Simulation summary

transition-state theory on rev-vdW-DF2//r²SCAN+rVV10 run on amorphous SiO2 with 4.1 OH per nm², reaction [C11H19O2]* + RuO4 → [C11H19O2]O2RuO2* at a full inhibitor layer of 2,2,6,6-tetramethyl-3,5-heptanedione (enol) (bound by Hthd + OH* → C11H19O2* + H2O; 1.4 per nm²), 1.45 nm² cell, gas at 10 Pa (remark: not checked against measurements; one patch of a glass that a learned potential made; the product can fall back, so it assumes a further step that takes 1 s; the reference layer relaxed to a lower form; the slab has a lower form; with estimated vibrations) finished: log10 of the net rate per site in s⁻¹, ignoring competing reactions (150 °C) = -3.3, log10 of the net rate per site in s⁻¹, ignoring competing reactions (250 °C) = -4.6, log10 of the net rate per site in s⁻¹, ignoring competing reactions (350 °C) = -5.8
transition-state theory on r²SCAN+rVV10 run on pristine W(110), reaction MoCp2H2 → MoH(C5H5)2* + H* (MoCp2H2 = bis(cyclopentadienyl)dihydridomolybdenum) at a full inhibitor layer of butanethiol (bound by BuSH → C4H9* + S* + ½ H2; 2.7 per nm²), 1.48 nm² cell, gas at 10 Pa (remark: not checked against measurements; a spectator ligand has slipped on or left its metal; an unconfirmed saddle; assumes that the H is carried off; the inhibitors move aside, over an unknown barrier; the top may be a constrained point on the way into the layer; with estimated vibrations) finished: log10 of the net rate per site in s⁻¹, ignoring competing reactions (150 °C) = -1.5, log10 of the net rate per site in s⁻¹, ignoring competing reactions (250 °C) = -1.4, log10 of the net rate per site in s⁻¹, ignoring competing reactions (350 °C) = -1.3
transition-state theory on optB88-vdW//r²SCAN+rVV10 run on bare Ru(0001), reaction RuO4 → RuO3* + O* at a full inhibitor layer of N,N-dimethylaniline (bound by PhNMe2 → C8H10N* + ½ H2; 1.9 per nm²), 1.57 nm² cell, gas at 10 Pa (remark: not checked against measurements; from a constrained structure, not a true saddle; its electronic state is in doubt; other bonds change too; the inhibitors move aside, over an unknown barrier; with estimated vibrations) finished: log10 of the net rate per site in s⁻¹, ignoring competing reactions (150 °C) = 4.3, log10 of the net rate per site in s⁻¹, ignoring competing reactions (250 °C) = 4.3, log10 of the net rate per site in s⁻¹, ignoring competing reactions (350 °C) = 4.2
transition-state theory on r²SCAN+rVV10 run on non-crystalline Si3N4 with 4.3 surface NH2 and 4.3 surface NH per square nanometer, reaction [C6H5S]* + Mo(CO)6 → [C6H5S]Mo(CO)5* + CO at a full inhibitor layer of benzenethiol (bound by PhSH + NH2* → C6H5S* + NH3; 3.4 per nm²), 1.16 nm² cell, gas at 10 Pa (remark: not checked against measurements; an unconfirmed saddle; its edge-sharing tetrahedra may be unusually reactive; one patch of a glass that a learned potential made; the separated products may be too high; the slab has a lower form; with estimated vibrations) finished: log10 of the net rate per site in s⁻¹, ignoring competing reactions (150 °C) = -27.7, log10 of the net rate per site in s⁻¹, ignoring competing reactions (250 °C) = -22.5, log10 of the net rate per site in s⁻¹, ignoring competing reactions (350 °C) = -18.9